Computed values

Al$_{2}$O$_{3}$ (alumina) (No. 163)
functional: HSE06
computed minimum direct band gap: 7.62 eV
mass density: 3.96 g/cm³
formation energy ΔE$_{cp}$ relative to the most competing phases: 88 meV per atom
experiment: Al2O3 (hR10, R-3c): band gap = 8.7 eV (ceramic, >99% purity); Al2O3 (phase not stated): density = 3.986 g/cm³ (platelets)

Tl$_{2}$MgO$_{2}$ (No. 166)
functional: r2SCAN+rVV10
computed minimum direct band gap: 1.40 eV

YPt4Si2 (P42/mnm)
functional: PBE
atomic volume: 17 Å^3/atom

K$_{2}$NiF$_{4}$ (potassium tetrafluoronickelate(II)) (No. 139)
functional: PBE
E$_{form}$: -2.4 eV atom⁻¹

ZnBe$_{2}$CrN$_{4}$ (No. 31)
functional: r2SCAN+rVV10
net magnetic moment μ: 0.0 μ_B/atom

LiPt$_{4}$Zn$_{3}$ (No. 123)
functional: r2SCAN
mass density: 14.86 g/cm³
formation energy ΔE$_{cp}$ relative to the most competing phases: 28 meV per atom
cohesive energy: 4.20 eV atom⁻¹
Fermi-level density of states: 0.21 per eV per atom

YScO3 (R32)
functional: r2SCAN
net magnetic moment μ: 0.0 μ_B/atom

NaTlSn$_{2}$ (No. 20)
functional: r2SCAN
E$_{form}$: -0.1 eV atom⁻¹

GdLuAu2Si2 (P-6m2)
functional: r2SCAN
atomic volume: 20 Å^3/atom

IrSi$_{3}$BAs$_{4}$ (No. 1)
functional: LDA
mass density: 6.40 g/cm³

FeF$_{4}$ (iron tetrafluoride) (No. 15)
functional: r2SCAN+U
E$_{form}$: -2.1 eV atom⁻¹

Cu2GeSe3 (Cc)
functional: PBE
net magnetic moment μ: 0.0 μ_B/atom